DFT results

At the r2SCAN+U level, orthorhombic Mn3O4 (Pbcm) shows an E_form of -2.0 eV atom⁻¹. Experiment gives Mn3O4 (I41/amd) a formation enthalpy of -1386.6 kJ/mol (298 K). According to r2SCAN+U, Co2ReO6 (P42nm) has a volume of 10 Å³/atom. At the the learned potential PET-MAD, at its own relaxed structure and not DFT's level, tetragonal ScSn2F7 (P42/mnm) shows a MLIP-relaxed volume of 19.98 Å³/atom, a ML-potential energy of formation for structures optimised with the same potential of -3.040 eV atom⁻¹ and a ML-potential decomposition energy (negative if stable, all structures relaxed with the same potential) of 112 meV/atom. According to DFT-PBE, cubic Mg2PtAg (Fm-3m) has a total magnetic moment per atom of 0.0 Bohr magnetons per atom. At the DFT-r2SCAN level, SrGe(PO4)2 (C2/m) shows an E_form of -2.5 eV atom⁻¹. At the DFT-PBEsol level, orthorhombic WCoB (Pnma) shows a calculated density of 14.02 g/cm³ and a density of states at the Fermi level of 0.21 per eV per atom. In the lab, it shows a density of 13.69 g/cm³. According to r2SCAN+rVV10, rhombohedral Na3LaI3Br3 (R3) has an E_form of -1.7 eV atom⁻¹. According to r2SCAN+U, orthorhombic MnPd3O4 (Cmmm) has a maximum local moment m_max of 4.04 μ_B, a saturation magnetization of 0.00 T and an energy advantage of parallel spin alignment over the best alternative arrangement of -14.2 meV per magnetic atom.